First-principles data

- initially clean Mo(100) surface with F at a coverage of 1.3 × 10¹⁴ cm⁻², recoil ejection of MoF from the surface, single trajectory, E$_{recoil}$ = 7.926 eV, whole-group kick of MoF (shared ligands counted) outward along the surface normal, 9 Mo-Mo + 1 F-Mo anchoring bonds, Mo depth 1.69 Å below the highest atom, 0.79 nm² cell at 0 K: r²SCAN molecular dynamics change in MoF height from 0 to 15.34 fs 0.54 Å, change in MoF height from 0 to 31.83 fs 1.05 Å, change in MoF height from 0 to 50.34 fs 1.54 Å, change in MoF height from 0 to 73.02 fs 2.06 Å, change in MoF height from 0 to 99.17 fs 2.56 Å, change in MoF height from 0 to 127.81 fs 3.01 Å